trigonal Pb$_2$Zn$_2$S$_3$Se [P3m1, trigonal] / hybrid DFT (HSE06) / cell volume per atom: 27.7 Å3/atom
orthorhombic IrCu$_3$ [Pmmm, orthorhombic] / PET-OMAD-S (machine-learned potential) / formation energy from the elements: 0.12 eV per atom